{"compound": "non-crystalline Si3N4 with surface concentrations [NH2] = 4.3 nm⁻² and [NH] = 4.3 nm⁻²", "system": "etch step (*N)SiF3 + HF(g) + HF(g) → *NH + HF(g) + SiF4(g) (HF breaking the last Si-N back bond, with a second HF as the proton's relay; once the site has reacted with 2 HF), Si center with bond distances of 1.57, 1.58 and 1.59 Å to F and 1.68 Å to N before reaction, 1.68 Å bond cleaved, 1.16 nm² simulation cell", "method": "rev-vdW-DF2//r2SCAN+rVV10", "remark": "not checked against measurements; a better way to the gas may need less; its edge-sharing tetrahedra may be unusually reactive; one patch of a glass that a learned potential made; one site of one small amorphous model; the by-product is still bonded; the reference surface relaxed to a lower form; the surface is metastable, as it has a lower form", "E_des (both gaseous products together) [eV]": 0.68}
{"compound": "hydroxylated bixbyite In2O3(111), with 3.4 bridging OH per nm²", "system": "etch step *In + *OH + HF(g) + NH3(g) → *In-F + H2O(g) + NH3(g) (HF turning OH into H2O, with NH3 as the proton's relay), 1.78 nm² cell", "method": "r2SCAN+rVV10", "remark": "not checked against measurements; a better way to the gas may need less; includes a rearrangement after desorption", "E_des (both gaseous products together) [eV]": 1.86}
{"compound": "(101) surface of α-cristobalite SiO2 with a single-silanol density of 4.9 nm⁻²", "system": "etch step (*O)SiF3 + HCl(g) + NH3(g) → *OH + NH3(g) + SiClF3(g) (HCl breaking the last Si-O back bond, with NH3 as the proton's relay; once the site has reacted with 2 HF), 1.63 nm² surface cell", "method": "HSE06-D3(BJ)//r2SCAN+rVV10 with a CCSD(T) cluster correction", "remark": "not checked against measurements; a better way to the gas may need less", "E_des (both gaseous products together) [eV]": 1.06}